compound & space group & functional & heat of formation [eV/atom] & measured \\
\hline
Ni$_6$Y$_3$Si$_5$ & No. 71 & r2SCAN & -0.73 & - \\
V$_2$CuAg$_2$BaO$_8$ & No. 2 & r2SCAN & -1.99 & - \\
NbTa$_2$C$_2$ & No. 15 & r2SCAN & -0.65 & - \\
galena (PbS) & - & optB86b-vdW & -0.60 & formation enthalpy -100.4 kJ/mol (298 K) \\
GaInTeSe & No. 187 & r2SCAN & -0.56 & - \\
Bi$_2$Ca$_2$Te$_5$ & No. 164 & r2SCAN+rVV10 & -0.99 & - \\
MgBa$_4$ & No. 12 & r2SCAN & -0.03 & - \\
Ga$_2$Pd$_2$La & No. 129 & r2SCAN & -0.87 & - \\
CsGeVS$_5$ & No. 2 & r2SCAN & -0.87 & - \\
CuPd$_2$Fe & No. 123 & r2SCAN & -0.13 & - \\
NbFeS$_3$ & No. 11 & r2SCAN+rVV10 & -0.91 & - \\
ZrYN$_2$ & No. 166 & revTPSS & -1.88 & - \\
CuPtBa$_2$ & No. 160 & r2SCAN & -0.49 & - \\
PdTbAs & No. 62 & r2SCANh & -1.40 & - \\
Nb5Sb4 & I4/m & r2SCAN+rVV10 & -0.38 & - \\
Mg$_2$Si$_2$AsP$_3$ & No. 5 & r2SCAN & -0.50 & - \\
PbSe & No. 63 & r2SCAN+rVV10 & -0.63 & PbSe (Fm-3m): formation enthalpy -24.6 kcal/mol (298 K) \\
TcW$_{23}$N$_{48}$ & No. 21 & r2SCANh & -0.21 & - \\
Pb5Ti5O14 & P1 & r2SCAN+U+rVV10 & -2.44 & - \\
Ti$_6$N$_5$ & No. 12 & r2SCAN & -1.83 & - \\
Ga$_2$Ta$_5$Si & No. 140 & revTPSS & -0.45 & - \\
CoNiLa$_2$O$_6$ & No. 148 & HSE06 & -2.42 & - \\
Rb$_2$PtC$_4$N$_4$ & No. 74 & r2SCAN & -0.27 & - \\
Nb$_6$RbSe$_8$ & No. 147 & r2SCAN+rVV10 & -1.11 & - \\
Pd$_6$NbZr & No. 123 & r2SCAN & -0.55 & - \\
In$_2$SiI$_8$ & No. 12 & r2SCAN+rVV10 & -0.42 & - \\
Al4SiC4 & P63mc & r2SCANh & -0.20 & - \\
Tl3InS2 & P3m1 & r2SCAN+rVV10 & -0.39 & - \\
Ho$_2$VO$_8$P & No. 119 & r2SCAN & -3.31 & - \\
SnCoAs & No. 31 & r2SCAN+rVV10 & -0.09 & - \\
YAgBi2 & P4/nmm & r2SCAN & -0.51 & - \\
SnSe$_2$O$_8$ & No. 147 & r2SCAN & -0.88 & - \\